Simulation summary

We ran r2SCAN+rVV10 on SiC(110) (F-43m) on a rhombohedral RbLaO2(10-14) substrate and found that its work of interfacial separation is 1.00 J/m², its minimum interfacial distance is 1.63 Å and its dipole potential step across the interface is 2.31 eV.

We ran r2SCAN+rVV10 on body-centered cubic W(100) on a rhombohedral BaGeF6(10-10) substrate (remark: this method failed a lab check: work of separation) and found that its work of interfacial separation is 0.696 J/m².

When hexagonal Ru(10-10) on a cubic GaP(100) substrate is calculated with r2SCAN+rVV10 (remark: this method failed a lab check: work of separation), the work of interfacial separation is 3.43 J/m².

When cubic PbS(111) on a rhombohedral YOF(0001) substrate is calculated with r2SCAN+rVV10, the work of interfacial separation is 0.184 J/m², the minimum interfacial distance is 2.86 Å and the dipole potential step across the interface is 0.0970 eV.

When hexagonal Nb2AlC(10-10) on an orthorhombic AlInN2(010) [wurtzite (10-10)] substrate is calculated with r2SCAN+rVV10 (remark: this method failed a lab check: work of separation), the work of interfacial separation is 2.06 J/m².

We ran r2SCAN+rVV10 on R-3c CaCO3(10-14) on P-3m1 SnS2(0001) and found that its work of interfacial separation is 0.298 J/m², its minimum interfacial distance is 3.02 Å and its dipole potential step across the interface is 0.0347 eV.

When R-3m KNdTe2(0001) on R-3c Al2O3(0001) is calculated with r2SCAN+rVV10, the work of interfacial separation is 0.830 J/m², the minimum interfacial distance is 2.45 Å and the dipole potential step across the interface is -2.02 eV.

We ran r2SCAN+rVV10 on tetragonal WB(001) on a MgCu2-type ScNi2(100) substrate and found that its work of interfacial separation is 4.42 J/m², its minimum interfacial distance is 2.01 Å and its work function of WB minus that of ScNi2 is 0.355 eV.